* wurtzite aluminum nitride, aluminum-site tungsten, charge 0, spin 3/2, about Cs symmetry, nucleus: Al with 4 N at 1.87 to 1.90 Å, 3.1 Å from the atom with the most spin, mean of 2 alike: PBEsol on HSE06 geometries (remark: the ground state is unsure) ²⁷Al CQ 3.72 MHz, net spin within the atom's Voronoi cell 0.012 electrons
* theta-Al2O3 in C2/m, Hf on Al's site next to a vacancy of Al, charge -1, spin 1/2, on the Al site with 4 O at a mean 1.77 Å and the Al site with 6 O at a mean 1.93 Å, about Cs symmetry, nucleus: Al with 6 O at 1.84 to 2.05 Å, 1.89 Å from the atom with the most spin, mean of 2 alike: DD-PBE0 on HSE06 geometries ²⁷Al CQ 3.69 MHz, net spin within the atom's Voronoi cell -0.005 electrons